In experiments on Cs2TeI6 (Fm-3m), the density is 4.7 g/cm³ (cubic).
Task: estimate the r2SCAN+rVV10 result for vacancy-ordered double perovskite cesium hexaiodotellurate.
Answer: density 4.81 g/cm³, energy above competing phases -81 meV/atom and cohesive energy 2.37 eV/atom

Q: What does r2SCAN+U give for manganese trichloride in C2/c?
A: The largest atomic moment is 3.89 μB, the magnetisation is 0.52 T, the size of the spin polarisation at Fermi level is 100 % and the lead of parallel spins over the best other order is 30.8 meV per magnetic atom.

Experiment gives MgCl2(H2O) (Pnma) a formation enthalpy of -231.15 kcal/mol.
Task: estimate the rev-vdW-DF2 result for MgCl2·H2O in P21.
Answer: energy of formation -1.6 eV/atom

Task: estimate the r2SCAN+U result for Mn2ScSbO6 in R3.
Answer: volume 12 Å³/atom

Task: estimate the HSE06 result for WF3 in Pm-3m.
Answer: net moment 0.0 μB/atom

Q: What does r²SCAN give for MnPdF6 in R-3?
A: The largest atomic moment is 2.37 μB, the magnetisation is 0.12 T and the lead of parallel spins over the best other order is -16.2 meV per magnetic atom.

Q: What does r2SCAN+rVV10 give for As2GdTeTh2 in P63/mmc (remark: the magnetic order is undecided)?
A: The largest atomic moment is 7.04 μB, the magnetisation is 0.00 T, the size of the spin polarisation at Fermi level is 0.0 % and the lead of parallel spins over the best other order is -3 meV per magnetic atom.

Q: What does r2SCAN+rVV10 give for the magnesium cadmium selenide Mg3CdSe4 in P-43m?
A: The net moment is 0.0 μB/atom.